Computed values

At the r2SCAN+SOC level, FeAsO4 (Pmn21) shows a m_orb(Fe) for M ∥ c of 0.016 μ_B and a Fe orbital moment for magnetization along the b axis of 0.015 μ_B. At the hybrid DFT (HSE06) level, Mg on Al's site next to Mg on Al's site in rhombohedral LaAlO3 (R-3c) (remark: the host may rearrange around Mg_Al–Mg_Al(0); a level of Mg_Al–Mg_Al may be missing) shows a complex binding energy (energy cost of separating the pair) for neutral pair from neutral constituents of 0.45 eV. According to r2SCAN+SOC, TiVCr (I4mm) has a m_orb(Cr) for M ∥ c of -0.010 μ_B and an orbital moment per Cr atom (M ∥ a) of -0.010 μ_B. According to r2SCAN+SOC, the Mg-Fe-Rh compound Mg4FeRh5 (P4/mmm) has a m_orb(Fe) for M ∥ c of 0.057 μ_B and an orbital moment per Fe atom (M ∥ a) of 0.058 μ_B.